{"formula": "germanium (Ge)", "case": "Y_Ge, approximately trigonal (C_3v) centre, charge q = 0, spin state S = 1/2, lattice constants from experiment", "xc": "r²SCAN on HSE06 geometries", "remark": "this charge is never the stable one; probably depends on the cell's size; sensitive to the k-mesh", "net spin on all the Ge atoms [electrons]": 0.99, "net spin on all the Y atoms [electrons]": 0.01}
{"formula": "monoclinic zirconia", "sg": "P21/c", "case": "N_O-Ge_Zr pair, S = 1/2 center of charge 0 and roughly C1 symmetry, on the O site coordinated by 3 Zr at 2.09 Å on average", "xc": "r²SCAN on HSE06 geometries", "remark": "this charge is never the stable one", "net spin on all the Ge atoms [electrons]": -0.01, "net spin on all the N atoms [electrons]": 0.89, "net spin on all the O atoms [electrons]": 0.14, "net spin on all the Zr atoms [electrons]": -0.02}